At the HSE06 on r²SCAN geometries level, a Ga atom (bonded to 4 O; to 5 O without the defect; 2.31 Å from the defect) at an O vacancy (charge 0; the missing O was bonded to 2 Ga and 3 Zn; nearest metals Zn at 1.7 Å, Ga at 1.7 Å, Ga at 2.3 Å, Zn at 2.4 Å and Zn at 2.5 Å) in reduced-density amorphous InGaZnO4 (ρ = 5.53 g cm⁻³) (remark: such values missed their lab check; a learned potential made the glass) shows a gallium-71 quadrupolar coupling C_Q of -20.3 MHz.